## amorphous InGaZnO4 cooled from the melt at 3 K/ps, In atom (neighbours O at 2.16, 2.16, 2.17, 2.22, 2.22 and 2.24 Å; nearest metal Ga at 3.05 Å; 5.52 Å from the defect) at an O vacancy holding one H (charge 0; as H on metal; the missing O was bonded to 2 In, 1 Ga and 1 Zn; nearest metals In at 1.6 Å, Ga at 2.3 Å, Zn at 2.3 Å, In at 2.4 Å and Ga at 3.4 Å)
LAK on r²SCAN geometries results
remark: not checked against measurements; a learned potential made the glass; it may ionize in a larger cell; the isotropic part lacks core polarization; this form is never the stable one in HSE06
isotropic hyperfine constant A_iso of ¹¹⁵In: 64.1 MHz
smallest-magnitude principal value of the ¹¹⁵In hyperfine tensor: 63.6 MHz
¹¹⁵In HFCC (intermediate-magnitude principal component): 63.9 MHz
principal value of A(¹¹⁵In) with the largest magnitude: 64.9 MHz